First-principles data

Hf2ZrTi2N5 in R3m, #160 was studied in PET-OMat-S (machine-learned potential), where its lowest zone-center optical phonon frequency (negative if imaginary) equals 91.52 1/cm.

TiSi4C5 in P3m1, #156 was studied in PET-OMat-S (machine-learned potential), where its lowest zone-center optical phonon frequency (negative if imaginary) equals 96.05 1/cm.

ordered Mg0.75Zn0.25O in Cmmm, #65 (-1.2% (001) biaxial strain) was studied in DFT-PBE, where its lowest zone-center optical phonon frequency (negative if imaginary) equals 147.3 1/cm and its average high-frequency dielectric constant equals 3.651.

Ga4TeSe2S in P3m1, #156 was studied in PET-MAD-S 1.6+D3(BJ) (machine-learned potential), where its lowest zone-center optical phonon frequency (negative if imaginary) equals 18.65 1/cm.

Within DFT-r2SCAN, Pb3GeTeSe3 in Cm, #8 is found to have a lowest zone-center optical phonon frequency (negative if imaginary) of -29.55 1/cm.

Within r2SCAN+D3(BJ), LaYAl2O6 in R32 (+3.6% uniaxial strain along [11-20], other dimensions held) (remark: doubtful: the cells may differ in a second way, such as a distortion that only some of them made, so their differences needn't come from the stated change) is found to have a lowest zone-center optical phonon frequency (negative if imaginary) of -76.88 1/cm and an average high-frequency dielectric constant of 4.146.

Within DFT-PBE, pyrite-type MgTe2 (+0.75% (111) biaxial strain) is found to have a lowest zone-center optical phonon frequency (negative if imaginary) of 55.23 1/cm.

Within PET-OMat-S (machine-learned potential), Ag3In in P-3m1, #164 (+2.4% biaxial strain in (0001), no Poisson relaxation) is found to have a lowest zone-center optical phonon frequency (negative if imaginary) of 37.03 1/cm.